First-principles data

| compound | system | theory | remark | vertical level above valence band of bixbyite In2O3 (charge -1 to 0) [eV] | reorganisation energy released in charge state 0 after vertical charge transition from -1 [eV] | ΔQ = (Σ mi ΔR_i²)^½ between charge states 0 and -1 [amu^½ Å] |
|---|---|---|---|---|---|---|
| interstitial H near the interface of amorphous Al2O3 on bixbyite In2O3(001) | 0.6 Å into the amorphous Al2O3 from interface 2, bonded to 1 O at charge +1, bonded to 2 Al at charge -1 | hybrid DFT (HSE06) | one site in one model; a metastable level; its depth differs with its charge; this method missed its lab check; includes rebonding | 0.46 | 1.75 | 5.8 |